## BrHSTl$_2$(100) surface (space group P2$_1$/m), 12.0 Å film
N12 results
remark: doubtful: it includes the strain energy of another functional's geometry
γ$_{surf}$: 0.02 J/m^2

## TiV (space group P4/nmm), Zr substituting for Ti, 1 in 16
HSE06 results
substitution energy E$_{sub}$: 0.21 eV

## NbRh (space group Pmma), substitutional Hf on the Nb site (site 2 of 2), 1 in 12
r²SCAN+SOC results
remark: doubtful: it includes the strain energy of another functional's geometry
substitution energy E$_{sub}$: -0.47 eV

## N$_2$Sc$_2$Zr(11-20) surface (space group R-3m), 8.0 Å film
HSEsol results
near-Fermi-level density of states (DOS, window half-width ≈ 0.2 eV): 0.530 states/eV per atom

## EuMg$_2$Sb$_2$ (space group P-3m1), substitutional As on the Sb site, 25% As
r2SCAN results
near-Fermi-level density of states (DOS, window half-width ≈ 0.4 eV): 1.263 states/eV per atom
spin polarisation near the Fermi level: 98.44 %
total spin magnetic moment of the cell: 14 Bohr magnetons
maximum site-projected spin moment: 6.555 Bohr magnetons

## DyIS (space group Pmmn)
HSE06+D3(BJ) results
remark: not the ground state
maximum site-projected spin moment: 4.996 Bohr magnetons

## Ti3Ta (space group Imm2), (100) surface, 5.6 Å film
EAM (force field) results
γ$_{surf}$: 1.67 J/m^2

## Ni$_4$Rh (space group I4/m)
r²SCAN+rVV10 results
near-Fermi-level density of states (DOS, window half-width ≈ 0.2 eV): 1.069 states/eV per atom
spin polarisation near the Fermi level: -73.28 %
maximum site-projected spin moment: 0.847 Bohr magnetons

## N$_4$TiV$_2$Zr (space group R3m)
LDA results
near-Fermi-level density of states (DOS, window half-width ≈ 0.4 eV): 0.625 states/eV per atom

## Zr2CoGe (space group P21/m), (110) surface, 9.0 Å film
HSE06 results
near-Fermi-level density of states (DOS, window half-width ≈ 0.2 eV): 0.509 states/eV per atom

## FeO$_6$Pb$_2$Ta (space group I4/m)
PBEsol results
remark: not the ground state
magnetic moment: 0.50 μB/atom

## LuO$_3$Y(0001) surface (space group R-3), 14.9 Å film
r2SCAN results
calculated band-gap energy: 2.67 eV

## CoFe$_5$MnNi (space group Immm), neutral H interstitial, 32-atom cell
r2SCAN results
near-Fermi-level density of states (DOS, window half-width ≈ 0.4 eV): 0.653 states/eV per atom
spin polarisation near the Fermi level: -46.56 %
total spin magnetic moment of the cell: 77.45 Bohr magnetons
maximum site-projected spin moment: 3.051 Bohr magnetons

## Hf2Pt9Sb (space group P4/mmm), neutral Pt vacancy (site 2 of 4), 24-atom cell, from the pure elements
PET-OMAD-S (machine-learned potential) results
E$_{form}$: 2.20 eV

## Al$_5$As$_7$Ga$_3$P (space group Pm), substitutional Cd on the Al site (site 2 of 5), 20% Cd
HSE06 results
calculated widest band gap in the vicinity of the Fermi level: 1.788 eV
calculated ε(lowest unoccupied) − ε(highest occupied): 0.000 eV

## Hf$_4$NiPd$_7$Sn$_4$ (space group P-43m)
PBEsol results
V/N: 17.1 Å³ per atom